Computed values

Within HSE06 on r2SCAN geometries, the P6₃mc phase of ZnO with 2.08% of its zinc atoms replaced by indium (8.8×10²⁰ cm⁻³) (periodically repeated neutral dopants, lattice constants fixed at the undoped r2SCAN values, no SOC) (remark: not checked against measurements) is found to have an electron–dopant scattering potential (rms matrix element × cell volume) for states 0.60 Å⁻¹ apart and 1.05 eV from the band edge of 130 eV Å³.